First-principles data

LAK on r²SCAN geometries predicts that a metal with a share of the trapped electrons at an O vacancy (charge 0) in amorphous mixed oxide of indium, gallium and zinc in the atomic proportions 1:3:2 (remark: such values missed their lab check; a learned potential made the glass; some sites include a lasting rearrangement of the glass) has a mean absolute ⁶⁷Zn quadrupolar coupling constant C_Q over 7 sites where that atom is Zn of 22.2 MHz, a smallest absolute ⁶⁷Zn quadrupole coupling constant C_Q among 7 sites occupied by Zn of 13.3 MHz, a ⁶⁷Zn NMR quadrupolar coupling magnitude abs(C_Q), highest of 7 Zn sites of 37.2 MHz, a ⁶⁷Zn C_Q magnitude std. dev. (1σ, 7 Zn sites) of 7.9 MHz, a mean absolute ⁷¹Ga NQCC (C_Q) across 35 sites where that atom is Ga of 19.5 MHz and a minimum magnitude of C_Q(⁷¹Ga) over 35 such Ga sites of 5.7 MHz.

LAK on r²SCAN geometries gives the nearest metal to an H on metal at an O vacancy holding one H (charge -1; with two electrons trapped on metals) in amorphous Ga-Zn-O with Ga:Zn = 1:1 (remark: such values missed their lab check; a learned potential made the glass; some sites may ionize in a larger cell; some sites aren't minima in HSE06; some sites include a lasting rearrangement of the glass) a mean absolute ⁶⁷Zn quadrupolar coupling constant C_Q over 11 sites where that atom is Zn of 27.0 MHz, a smallest absolute ⁶⁷Zn quadrupole coupling constant C_Q among 11 sites occupied by Zn of 16.7 MHz, a ⁶⁷Zn NMR quadrupolar coupling magnitude abs(C_Q), highest of 11 Zn sites of 42.0 MHz and a ⁶⁷Zn C_Q magnitude std. dev. (1σ, 11 Zn sites) of 7.2 MHz.